{"formula": "adsorbate-free Si(001)-(2×1)", "case": "reaction SiH3CH3(g) → SiH2CH3* + H* (dissociative adsorption) at the two atoms of one dimer (bare Si and bare Si), 2.36 nm² surface cell", "xc": "transition-state theory on r2SCAN+rVV10", "remark": "this method missed its lab check on barriers", "log10 of the rate constant of crossing the barrier in s⁻¹ (from the adsorbed state, 800 °C)": 10.9, "log10 of the rate constant of crossing the barrier in s⁻¹ (from the adsorbed state, 1000 °C)": 11.2}
{"formula": "otherwise H-covered Si(001)-2×1", "case": "reaction Si2H6(g) → SiH3* + SiH3* (dissociative adsorption; SiH3 goes to the Si atom and SiH3 to the Ge atom) at the two atoms of one dimer (bare Si and bare Ge), 2.36 nm² cell", "xc": "transition-state theory on HSE06-D3(BJ)//r2SCAN+rVV10", "remark": "r2SCAN+rVV10 missed its lab check on barriers", "log10 of the rate constant of crossing the barrier in s⁻¹ (from the adsorbed state, 800 °C)": 9.2, "log10 of the rate constant of crossing the barrier in s⁻¹ (from the adsorbed state, 1000 °C)": 9.7}
{"formula": "hydroxylated α-cristobalite SiO2(101) with 4.9 single silanols per nm²", "case": "reaction Hf-O-H* + SiH3(NiPr2) → Hf-O-SiH3* + HNiPr2 (next cycle's ligand exchange; following O-H* + HfCl4 → O-HfCl3* + HCl and then O-HfCl3* + H2O → O-HfCl2(OH)* + HCl and then O-HfCl2(OH)* + H2O → O-HfCl(OH)2* + HCl and then O-HfCl(OH)2* + H2O → O-Hf(OH)3* + HCl; the grafted Hf is bonded to one O and one OH of the surface), 1.63 nm² surface cell", "xc": "transition-state theory on r2SCAN+rVV10", "remark": "this method missed its lab check on barriers", "log10 of the rate constant of crossing the barrier in s⁻¹ (from the adsorbed state, 100 °C)": 8.4, "log10 of the rate constant of crossing the barrier in s⁻¹ (from the adsorbed state, 200 °C)": 9.2, "log10 of the rate constant of crossing the barrier in s⁻¹ (from the adsorbed state, 300 °C)": 9.6, "log10 of the rate constant of crossing the barrier in s⁻¹ (from the adsorbed state, 400 °C)": 10.0}